| crystal | symmetry | system | functional | formation energy ΔEf with the Fermi level at the center of the bandgap [eV] |
|---|---|---|---|---|
| monoclinic SnSiSe3 | P21/c | In at the Sn position, in the growth regime where the defect forms most readily | r2SCAN+rVV10 with HSE06 band edges | 0.66 |